Crystal	Case	Method	Remark	W 4f7/2 core-electron binding energy (CEBE) from E_F on a scale anchored to one measured line [eV]	XPS chemical shift of W 4f7/2 from the substrate component [eV]	W 4f7/2 BE shift from the substrate line (initial-state part only) [eV]	Screening component of the substrate-referenced tungsten 4f7/2 binding-energy shift [eV]
bare W(110)	surface W atom (bonded to 10 W, and to Mo of the adsorbate; level with the adsorbate-free surface's top heavy atom; one of 2 alike) beside reacted MoCl5 (split into Cl2Mo (on W) and 3 × Cl (on W)), coverage 0.88 per nm²	r2SCAN ΔSCF on r2SCAN+rVV10 geometries	its lab check passed, but had no case like this; other products may be lower	31.05	-0.34	-0.31	-0.03